DFT results

At the r²SCAN level, Pd5PtAg2 (P2/m) shows a lowest optical phonon at the zone centre (negative if imaginary) of 57.84 cm⁻¹.
According to AM05, BaBiPO6 (P312) has a mean electronic relative permittivity of 4.274, a long-wavelength refractive index (mean over directions) of 2.067 and a birefringence (extraordinary less ordinary index) of -0.399.
At the HSE level, La2CN2O2 (P-3m1) shows a theoretical smallest direct gap of 5.098 eV.
According to r²SCAN, Rb2LiIrBr6 (P-3m1) has a mean electronic relative permittivity of 3.281 and a long-wavelength refractive index (mean over directions) of 1.811.
According to evGW0@r²SCAN, magnesium orthosilicate (Mg2SiO4) (P-3m1) ((0001) plane strained biaxially by +1.5%) has a theoretical smallest direct gap of 7.908 eV. Experiment gives unstrained Mg2SiO4 (forsterite, Pnma) a band gap of 7.8 eV.
According to r²SCAN, MgCN2 (R-3m) (-2% biaxial strain in the (0001) plane) has a lowest optical phonon at the zone centre (negative if imaginary) of 270.4 cm⁻¹, a mean electronic relative permittivity of 3.232, a long-wavelength refractive index (mean over directions) of 1.798 and a birefringence (extraordinary less ordinary index) of 0.510.
At the r²SCAN+rVV10+SOC level, Mo2Si2C (P63/mmc) shows an energy of formation of -0.05 eV/atom.
At the GGA-PBEsol level, GdScO2 (R-3m) (pressurized to 4 GPa) shows a net moment of 1.75 μB/atom.